First-principles data

When the reaction Al(CH$_3$)$_2$Cl* + TiCl$_4$* → Al(CH$_3$)$_2$Cl$_2$* + TiCl$_3$* on the Al-terminated Al$_3$Ti(110) surface is calculated with harmonic transition-state theory on rev-vdW-DF2 (remark: this method missed its lab check on barriers; an adsorbate has partly split; close to its periodic image, so may depend on the cell's size), the log10 of the forward rate constant in s⁻¹ (200 °C, per site at unit coverages) is 0.5, the log10 of the forward rate constant in s⁻¹ (300 °C, per site at unit coverages) is 2.5 and the log10 of the forward rate constant in s⁻¹ (400 °C, per site at unit coverages) is 4.0.
When SiH$_2$Cl$_2$* dissociation to SiH$_2$Cl* and Cl* on N(CH$_3$)$_2$-precovered (3.7 nm⁻²), Si-terminated C54-TiSi$_2$(111) (surface cell area 1.36 nm²) is calculated with harmonic transition-state theory on optB88-vdW//rev-vdW-DF2 (remark: the same calculation in rev-vdW-DF2 missed its lab check on clean surfaces' barriers; an adsorbed state may be short-lived; it may split as it lands; the layer rearranges into a higher form than its reference, and a lower one may exist), the log10 of the forward rate constant in s⁻¹ (200 °C) is 0.6, the log10 of the forward rate constant in s⁻¹ (300 °C) is 2.5 and the log10 of the forward rate constant in s⁻¹ (400 °C) is 3.8.
We ran harmonic transition-state theory on rev-vdW-DF2 on the dissociation of adsorbed Al(CH$_3$)$_2$Cl into adsorbed Al(CH$_3$)$_2$ and Cl on the Al/Ir-terminated IrAl(110) surface (remark: this method missed its lab check on barriers) and found that its log10 of the forward rate constant in s⁻¹ (200 °C) is 8.0, its log10 of the forward rate constant in s⁻¹ (300 °C) is 8.9, its log10 of the forward rate constant in s⁻¹ (400 °C) is 9.6, its log10 of the backward rate constant in s⁻¹ (300 °C, per site at unit coverages) is 10.5 and its log10 of the reaction probability per collision from the gas (300 °C) is 0.0.
We ran harmonic transition-state theory on r2SCAN+rVV10//rev-vdW-DF2 on CHNH$_2$(ads) → NH$_2$(ads) + CH(ads) on HfSi(210) (Si termination, cell axes b < c < a) (remark: the same calculation in rev-vdW-DF2 missed its lab check on barriers) and found that its log10 of the forward rate constant in s⁻¹ (200 °C) is 3.9, its log10 of the forward rate constant in s⁻¹ (300 °C) is 5.6, its log10 of the forward rate constant in s⁻¹ (400 °C) is 6.9 and its log10 of the backward rate constant in s⁻¹ (300 °C, per site at unit coverages) is 1.8.
We ran harmonic transition-state theory on RPBE//rev-vdW-DF2 on MoO(OH)I$_2$* → MoO$_2$I$_2$* + H* on Mo(321) (remark: a bond is so stretched that an adsorbate may be little more than its pieces; the barrier may be far too high, as the path may not begin at the reactant's lowest pose) and found that its log10 of the forward rate constant in s⁻¹ (200 °C) is 4.6, its log10 of the forward rate constant in s⁻¹ (300 °C) is 6.1 and its log10 of the forward rate constant in s⁻¹ (400 °C) is 7.2.
We ran harmonic transition-state theory on optB88-vdW//rev-vdW-DF2 on the dissociation of adsorbed AlCl3 into adsorbed AlCl2 and Cl on Rh(211) (remark: the same calculation in rev-vdW-DF2 missed its lab check on barriers; it probably has a faster way to split) and found that its log10 of the forward rate constant in s⁻¹ (200 °C) is 12.2, its log10 of the forward rate constant in s⁻¹ (300 °C) is 12.3, its log10 of the forward rate constant in s⁻¹ (400 °C) is 12.3, its log10 of the backward rate constant in s⁻¹ (300 °C, per site at unit coverages) is 8.8 and its log10 of the reaction probability per collision from the gas (300 °C) is 0.0.
We ran harmonic transition-state theory on optB88-vdW//rev-vdW-DF2 on the CH$_3$N(C)CH$_2$CO* fragmentation step giving CH$_3$N(C)CH$_2$* + CO* on an Ni(111) slab (remark: the same calculation in rev-vdW-DF2 missed its lab check on barriers) and found that its log10 of the forward rate constant in s⁻¹ (200 °C) is 7.8, its log10 of the forward rate constant in s⁻¹ (300 °C) is 8.9, its log10 of the forward rate constant in s⁻¹ (400 °C) is 9.7 and its log10 of the backward rate constant in s⁻¹ (300 °C, per site at unit coverages) is 4.5.
When the reaction CH3NH2* → CH3NH* + H* on Ni-terminated δ-Ni2Si(100) (axes b < a < c) is calculated with harmonic transition-state theory on RPBE//rev-vdW-DF2, the log10 of the forward rate constant in s⁻¹ (200 °C) is -3.3, the log10 of the forward rate constant in s⁻¹ (300 °C) is -0.5, the log10 of the forward rate constant in s⁻¹ (400 °C) is 1.4, the log10 of the backward rate constant in s⁻¹ (300 °C, per site at unit coverages) is 2.1 and the log10 of the reaction probability per collision from the gas (300 °C) is -10.1.
We ran harmonic transition-state theory on r2SCAN+rVV10//rev-vdW-DF2 on the reaction Rh(Me-amd)* → Rh(CH3NC(CH3)NCH2)* + H* on Al/Rh-terminated RhAl(110) (Me-amd: N,N'-dimethylacetamidinate) (remark: the same calculation in rev-vdW-DF2 missed its lab check on barriers; the barrier may be too low, as DFT didn't follow the whole path) and found that its log10 of the forward rate constant in s⁻¹ (200 °C) is 7.5, its log10 of the forward rate constant in s⁻¹ (300 °C) is 8.6, its log10 of the forward rate constant in s⁻¹ (400 °C) is 9.4 and its log10 of the backward rate constant in s⁻¹ (300 °C, per site at unit coverages) is 5.0.
When the elementary step Al(CH$_3$)ClF* + * → Al(CH$_3$)Cl* + F* on RuAl(100) with Al termination is calculated with harmonic transition-state theory on RPBE//rev-vdW-DF2, the log10 of the forward rate constant in s⁻¹ (200 °C) is 3.9, the log10 of the forward rate constant in s⁻¹ (300 °C) is 5.6, the log10 of the forward rate constant in s⁻¹ (400 °C) is 6.7, the log10 of the backward rate constant in s⁻¹ (300 °C, per site at unit coverages) is 9.6 and the log10 of the reaction probability per collision from the gas (300 °C) is -0.1.
We ran harmonic transition-state theory on optB88-vdW//rev-vdW-DF2 on the OCCHCO* fragmentation step giving CHCO* + CO* on an Co(0001) slab (remark: the same calculation in rev-vdW-DF2 missed its lab check on barriers) and found that its log10 of the forward rate constant in s⁻¹ (200 °C) is 8.9, its log10 of the forward rate constant in s⁻¹ (300 °C) is 9.8, its log10 of the forward rate constant in s⁻¹ (400 °C) is 10.4 and its log10 of the backward rate constant in s⁻¹ (300 °C, per site at unit coverages) is 1.5.
When MoO$_2$(NH$_2$)Cl_ads + H_ads → MoO$_2$(NH$_2$)_ads + HCl_ads on Mo$_2$N(001) (β phase, Mo/N-terminated) is calculated with harmonic transition-state theory on optB88-vdW//rev-vdW-DF2 (remark: the same calculation in rev-vdW-DF2 missed its lab check on barriers; probably too high; only an estimate, as no saddle converged), the log10 of the forward rate constant in s⁻¹ (200 °C, per site at unit coverages) is -11.1, the log10 of the forward rate constant in s⁻¹ (300 °C, per site at unit coverages) is -6.4, the log10 of the forward rate constant in s⁻¹ (400 °C, per site at unit coverages) is -3.1 and the log10 of the backward rate constant in s⁻¹ (300 °C, per site at unit coverages) is 13.1.
When the reaction SiCl* → Cl* + Si* on Si-terminated CoSi2(111) is calculated with harmonic transition-state theory on r2SCAN+rVV10//rev-vdW-DF2 (remark: the same calculation in rev-vdW-DF2 missed its lab check on barriers), the log10 of the forward rate constant in s⁻¹ (200 °C) is 3.0, the log10 of the forward rate constant in s⁻¹ (300 °C) is 4.7, the log10 of the forward rate constant in s⁻¹ (400 °C) is 6.0 and the log10 of the backward rate constant in s⁻¹ (300 °C, per site at unit coverages) is 7.7.
We ran harmonic transition-state theory on rev-vdW-DF2 on RuO(CH$_2$CHCHCH$_2$)* → Ru(CH$_2$CHCHCH$_2$)* + O* on Ru(10-15) (remark: this method missed its lab check on barriers; a bond is so stretched that an adsorbate may be little more than its pieces) and found that its log10 of the forward rate constant in s⁻¹ (200 °C) is 10.0, its log10 of the forward rate constant in s⁻¹ (300 °C) is 10.5 and its log10 of the forward rate constant in s⁻¹ (400 °C) is 10.8.
We ran harmonic transition-state theory on optB88-vdW//rev-vdW-DF2 on the elementary step *CH$_3$OH → *CH$_2$OH + *H on the Ni/Si-terminated (010) facet of NiSi in the cell setting with b < a < c (remark: the same calculation in rev-vdW-DF2 missed its lab check on barriers) and found that its log10 of the forward rate constant in s⁻¹ (200 °C) is -1.5, its log10 of the forward rate constant in s⁻¹ (300 °C) is 0.8, its log10 of the forward rate constant in s⁻¹ (400 °C) is 2.5, its log10 of the backward rate constant in s⁻¹ (300 °C, per site at unit coverages) is -2.2 and its log10 of the reaction probability per collision from the gas (300 °C) is -8.3.
When the reaction Mo(OH)Cl4* → MoCl4* + OH* on Si-terminated hexagonal MoSi2(10-11) is calculated with harmonic transition-state theory on rev-vdW-DF2 (remark: this method missed its lab check on barriers; the surface itself rearranges), the log10 of the forward rate constant in s⁻¹ (200 °C) is 6.3, the log10 of the forward rate constant in s⁻¹ (300 °C) is 7.6, the log10 of the forward rate constant in s⁻¹ (400 °C) is 8.6 and the log10 of the backward rate constant in s⁻¹ (300 °C, per site at unit coverages) is 5.8.